Crystal	Symmetry	Case	Method	Result
InGa2CrS6	C2/c	-	DFT (r2SCAN)	ratio of bulk modulus to shear modulus 2.02; longitudinal acoustic velocity 5.61 km s⁻¹; transverse sound velocity 3.06 km s⁻¹; mean sound speed 3.42 km s⁻¹; Debye characteristic temperature 373 K; minimum lattice contribution to the thermal conductivity 0.88 W/(m·K)
LiNiPaSe3	P2_1/m, monoclinic	-	DFT (r2SCAN)	Ni 3d orbital occupancy per atom 8.8; barycentre of the filled part of the Ni 3d band referenced to the valence band edge Ev -1.61 eV; Pa 6d orbital occupancy per atom 2.8; Pa 5f orbital occupancy per atom 1.7; barycentre of the filled part of the Pa 5f band referenced to the valence band edge Ev -1.75 eV; Se 4p orbital occupancy per atom 4.5
Bi3InTa4O16	P1	-	DFT (r2SCAN)	calculated Eg 3.37 eV
Rb2AgAu3I8	C2/c, monoclinic	-	r2SCAN+rVV10	distance to the convex hull 0.0 meV/atom; cohesive energy 2.59 eV atom⁻¹; D_calc 6.18 g/cc; heat of formation with spin-orbit effects included -0.576 eV atom⁻¹
BaLaMn2Se5	P4/mmm, tetragonal	-	r2SCAN+rVV10	bulk modulus B 53 GPa
CaZn10In	Pmmm	-	DFT (r2SCAN)	electric field gradient Vzz at Ca -0.59 ×10²¹ V/m²; Ca-site field-gradient asymmetry parameter 0.87; Ca NQCC (absolute value) 0.584 MHz; highest zero-field quadrupole resonance frequency of the Ca nuclei 0.115 MHz; electric field gradient Vzz at In 6.79 ×10²¹ V/m²; In-site field-gradient asymmetry parameter 0.62
MgNbRhIr	F-43m	-	DFT (r2SCAN)	avg. Bader vol. (Mg) 4.9 Å³; avg. Bader vol. (Nb) 12.9 Å³; avg. Bader vol. (Rh) 19.9 Å³; avg. Bader vol. (Ir) 24.0 Å³
Ta4V2Si5	Ibam, orthorhombic	-	DFT (r2SCAN)	ωp 2.82 eV; square root of the mean-square Fermi velocity 2.81 ×10⁵ m/s; ρλ 19.1 ×10⁻¹⁶ Ω m²; ωp,min 2.21 eV; largest intraband plasma frequency 3.28 eV; ρ0λ along the best axis 14.8 ×10⁻¹⁶ Ω m²
Ca2Zn3Ga	Fmmm, orthorhombic	-	DFT (r2SCAN)	colour parameter L* 86; color coordinate a* 3; CIELAB b* 8; CIELAB chroma C* 9
Sc8C3ON3	R-3m	-	DFT (r2SCAN)	optical reflectivity R at 450 nm 30 %; optical reflectivity R at 550 nm 33 %; optical reflectivity R at 633 nm 30 %; optical reflectivity R at 650 nm 31 %
BaAlGeH	P3m1, trigonal	-	DFT (r2SCAN)	avg. Bader charge (Ba) 1.30 e; avg. Bader charge (Al) 1.74 e; avg. Bader charge (Ge) -2.22 e; avg. Bader charge (H) -0.82 e
Ca2La4Sb3O2	I4/mmm, tetragonal	-	r2SCAN+rVV10	colour parameter L* 60; color coordinate a* -5; CIELAB b* -10; CIELAB chroma C* 11
Ta5Ru4Rh	P4/mmm, tetragonal	-	DFT (r2SCAN)	elastic stiffness constant C11 416 GPa; elastic stiffness constant C12 171 GPa; elastic stiffness constant C13 192 GPa; elastic stiffness constant C33 385 GPa; elastic stiffness constant C44 75.6 GPa; elastic stiffness constant C66 67.5 GPa
TiIr2Cu	P4/mmm, tetragonal	-	DFT (r2SCAN)	colour parameter L* 84; color coordinate a* -2; CIELAB b* -2; CIELAB chroma C* 3
HfZn4	Imma, orthorhombic	-	DFT (r2SCAN)	abs. cross section per particle volume (small sphere in water, 400–700 nm) 16 μm²/μm³; abs. cross section per particle volume (small sphere in water, 700–1350 nm) 4.8 μm²/μm³
Ba5Mg4Ga4	I4/m, tetragonal	-	DFT (r2SCAN)	μ0M 0.036 T; P(EF) -30 %
Ti2Fe3Si	P6_3/mmc, hexagonal	-	DFT (r2SCAN)	colour parameter L* 81; color coordinate a* -1; CIELAB b* 4; CIELAB chroma C* 4
MgCdZn2Se4	I-42m, tetragonal	-	r2SCAN+rVV10	electric field gradient Vzz at Zn 0.97 ×10²¹ V/m²; Zn-site field-gradient asymmetry parameter 0.00; Zn NQCC (absolute value) 2.85 MHz; highest zero-field quadrupole resonance frequency of the Zn nuclei 0.855 MHz; electric field gradient Vzz at Se -8.99 ×10²¹ V/m²; Se-site field-gradient asymmetry parameter 0.31
Y3VCo8	R3m, rhombohedral	-	DFT (r2SCAN)	electric field gradient Vzz at V -5.37 ×10²¹ V/m²; V-site field-gradient asymmetry parameter 0.00; V NQCC (absolute value) 6.75 MHz; highest zero-field quadrupole resonance frequency of the V nuclei 1.45 MHz
Ag5Al7	Pmm2, orthorhombic	-	DFT (r2SCAN)	avg. Bader charge (Ag) -0.64 e; avg. Bader charge (Al) 0.46 e
Ca2Ge3O8	C2/m, monoclinic	-	DFT (r2SCAN)	calculated direct gap Eg^dir 4.23 eV
AgFeCr2O8	P-3m1, trigonal	-	r2SCAN+U	O 2p orbital occupancy per atom 4.7; barycentre of the filled part of the O 2p band referenced to the valence band edge Ev -3.04 eV
Y2TiVO6	P2_1/c, monoclinic	-	hybrid DFT (HSE06)	magnitude of the largest V magnetic moment within atomic spheres 2.12 μB
Fe3Sb(PO4)6	R3, rhombohedral	121Sb Mössbauer spectrum	DFT (r2SCAN)	δIS (Sb, rel. to InSb) 10.21 mm/s; Sb quadrupole coupling constant 0.09 mm/s; electric field gradient Vzz at Sb -0.21 ×10²¹ V/m²; Sb-site field-gradient asymmetry parameter 0.00